Simulation summary

- brookite TiO2 (Pbca), +1.5% biaxial strain in the (001) plane: DFT-r2SCAN electron effective mass 1.51 mₑ; vs experiment: unstrained TiO2 (anatase, I41/amd): electron mass = 1 m_e (smallest effective mass, slightly oxygen-deficient)
- CoNi3Ge2 (P3m1): DFT-PBEsol cell volume per atom 11 Å³/atom
- orthorhombic SnMgAg$_2$S$_4$ (Ama2): SevenNet-l3i5 (machine-learned potential) cell volume per atom 25 Å³/atom
- hexagonal AuMo$_4$GeC$_2$ (P-6m2): SevenNet-0 (machine-learned potential) cell volume per atom 14 Å³/atom
- ScRh4Ga3 (Pmmm): WC density of electronic states g(E) within roughly 0.2 eV on either side of the Fermi level 0.314 states/eV per atom
- orthorhombic AlGa$_2$B$_2$N$_5$ (Imm2), sheared by +5.4% between the [010] and [001] axes: DFT (LDA) (remark: doubtful) hole effective mass (harmonic mean over directions) 0.811 mₑ
- MoNb3CrN5 (Imm2): SevenNet-l3i5 (machine-learned potential) softest optical mode frequency at q = 0 (negative if unstable) -305.7 1/cm
- Y2CoPt3Si4 (P-4m2): HSE12s net magnetization 0.2 μB per atom